{"formula": "Na2Ni(SO4)2·4H2O", "sg": "P21/c", "xc": "r2SCAN+U and HSE06", "optical permittivity ε_opt": 2.30, "vibrational part of the static dielectric constant": 3.16, "optical refractive index": 1.52, "birefringence": 0.005, "normal-incidence reflectivity from ε_∞": 0.042, "electronic polarizability [Å³ per formula unit]": 17.5, "expt.": "refractive index 1.513 (at 589 nm, least principal value)"}